Simulation summary

Crystal  Space group  Case  Theory  Remark  Surface energy [J/m2]
orthorhombic perovskite SrNbO3 (100)  -  11.3 Å thick layer  r2SCAN+rVV10  -  1.65
Ti2FePtSb2 (110)  I-42d, no. 122  8.5 Å thick layer  HISS  doubtful: it includes the strain energy of another functional's geometry  1.74
SrCrF6 (11-20)  R-3m, no. 166  3.6 Å thick layer  DFT-r2SCAN  doubtful: the reference from which the result counts may be unsound  0.25
Hf2Sn  I4/mmm  (001) surface, 9.6 Å film  PET-OMAD-S (machine-learned potential)  -  2.44
ZrCoSi3 (100)  Cmmm, no. 65  3.8 Å thick layer  DFT-PBEsol  -  2.00
Cu2InSn (001)  Pmmn, no. 59  14.3 Å thick layer  r2SCAN+D3(BJ)  -  1.20
Sc2Se2Te (100)  Immm, no. 71  7.8 Å thick layer  DFT-PBEsol  -  0.83
Ba2MgB2S6 (100)  C2/m, no. 12  9.9 Å thick layer  DFT-r2SCAN  -  0.46
Ti3Nb2Ru5 (101)  P4/mmm, no. 123  9.0 Å thick layer  DFT-r2SCAN  -  2.89
HfPd2Cu (100)  Pmmn, no. 59  9.1 Å thick layer  PET-OMAD-S (machine-learned potential)  -  1.69
Sr2NiCu (11-20)  R3m, no. 160  6.2 Å thick layer  DFT-HSE06  doubtful: it includes the strain energy of another functional's geometry  0.65
Ta2MoPd  P4/mmm  (110) surface, 6.9 Å film  DFT-HSE06  doubtful: it includes the strain energy of another functional's geometry  2.43
K2Li2SnTe4 (110)  Fmm2, no. 42  17.3 Å thick layer  MACE-MPA-0+D3(BJ) (machine-learned potential)  -  0.32
Y3Pt2AuZn3  P-62m  (10-10) surface, 12.6 Å film  DFT-HSE06  doubtful: it includes the strain energy of another functional's geometry  1.52
WRuGe2 (110)  Fm-3m, no. 225  6.5 Å thick layer  DFT-PBEsol  -  1.35
Co2Pd2Ni (110)  I4mm, no. 107  5.5 Å thick layer  DFT-PBEsol  -  2.23
Zr4N3  I4/mmm  (100) surface, 4.5 Å film  DFT-HSE06  doubtful: it includes the strain energy of another functional's geometry  1.57
Pd4Te (110)  P-421c, no. 114  15.2 Å thick layer  DFT-PBEsol  -  0.80
Ag4CuIn (11-20)  P3m1, no. 156  5.9 Å thick layer  HSE12  doubtful: it includes the strain energy of another functional's geometry  0.77
Ta2PtPd4 (100)  C2/m, no. 12  8.9 Å thick layer  TM  doubtful: it includes the strain energy of another functional's geometry  2.62
Heusler NbCo2Al (110)  -  6.3 Å thick layer  HSE12s  doubtful: it includes the strain energy of another functional's geometry  2.61
TiSiSb (100)  P4/nmm, no. 129  10.8 Å thick layer  vdW-DF-cx  doubtful: it includes the strain energy of another functional's geometry  1.74
Ru4Rh3Ni  P-6m2  (11-20) surface, 5.4 Å film  MACE-MPA-0 (machine-learned potential)  -  2.76
MgZrPdAg  F-43m  (110) surface, 9.3 Å film  r2SCAN+SOC  -  1.32